Calculated properties

Ag₂RuSc₃ in P4/mmm, #123, (110) facet, film thickness 9.2 Å; DFT (PBEsol); vacuum work function: 3.78 eV
cadmium hexafluorozirconate in Fm3̄m, #225, neutral Cd-on-Zr antisite (Cd_Zr), 32-atom simulation cell, with respect to the elemental phases; DFT (PBEsol); ΔEf: 13.58 eV
Ba2Zn4In3Sn in C222, Ga substituting for Zn (site 2 of 3), 1 in 12; DFT (PBEsol); electronic DOS in a window of about ±0.4 eV centered on the Fermi energy: 0.388 states/eV per atom
Ga₂NiFe in P4/mmm, #123, substitutional Ru on the Fe site (Ru_Fe), 1 of 8 replaced; MACE-MPA-0 (machine-learned potential) (remark: doubtful: it relaxed to a cell whose proportions differ from the given one's by over 8%); substitution energy: -0.51 eV
CdAg₂GeS₄ in Pna2₁, #33, substitutional Pb on the Ge site (Pb_Ge), 1 of 4 replaced; PET-MAD-S 1.6 (machine-learned potential); substitution energy: 1.09 eV
Zr₃Hf₂C₂N₃ in I4/mmm, #139, (001) facet, film thickness 11.4 Å; HSEsol; computed band gap Eg: 0.00 eV
Ba2MgS2I2 in I4/mmm; DFT (PBEsol); one-third of the trace of the high-frequency dielectric tensor: 4.972; long-wavelength index of refraction (isotropic average): 2.230; refractive index difference ne − no: 0.028
Ga₃PtBa, slab model of the (100) surface, thickness t ≈ 11 Å; DFT (PBEsol); electronic DOS in a window of about ±0.2 eV centered on the Fermi energy: 0.622 states/eV per atom
Pt₂Cu₂RuTa in Imm2, #44; DFT (PBEsol); average distance from Pt to its 6 nearest neighbors: 2.519 Å
TiHf₄SSe₉ in Cm, #8; optB88-vdW (remark: doubtful: it includes the strain energy of another functional's geometry); ΔHf: -1.39 eV per atom
ZnRaPF in P4/nmm, #129, (100) facet, film thickness 8.3 Å; HSE06 hybrid DFT; computed band gap Eg: 1.89 eV
Al₄GaAg₃La₂ in P4̄m2, #115, substitutional Pb on the Ga site (Pb_Ga), 1 of 4 replaced; OFR2; electronic DOS in a window of about ±0.4 eV centered on the Fermi energy: 0.448 states/eV per atom
PtSi₂ in Pnnm, #58, (100) facet, film thickness 11.3 Å; r2SCAN meta-GGA; electronic DOS in a window of about ±0.2 eV centered on the Fermi energy: 0.459 states/eV per atom
MgY2GeO6 in R-3, neutral Ge vacancy, 40-atom cell; DFT-LDA; net spin magnetic moment per cell: 4 μ_B; maximum local spin moment: 0.402 μ_B
In₄PdY₅ in P4/mmm, #123; r2SCAN meta-GGA; lattice parameter a: 3.545 Å; c lattice constant: 20.29 Å; D_calc: 6.578 g/cm3; ⟨dNN⟩: 3.196 Å; shortest interatomic contact: 3.028 Å
Pt₄Fe in I4/m, #87, (110) facet, film thickness 13.0 Å; TASK; electronic DOS in a window of about ±0.2 eV centered on the Fermi energy: 0.827 states/eV per atom; degree of spin polarisation around EF: -36.72 %; maximum local spin moment: 3.631 μ_B